Li2Lu2FeO5 in C2/m was studied in r2SCAN+U, where its largest atomic moment equals 3.40 μB, its magnetisation equals 0.00 T and its lead of parallel spins over the best other order equals -28 meV per magnetic atom.

Within PBE, Sc2MnCo3 in R-3m is found to have a largest atomic moment of 2.14 μB, a magnetisation of 0.45 T, a size of the spin polarisation at Fermi level of 21 % and a lead of parallel spins over the best other order of 11 meV per magnetic atom.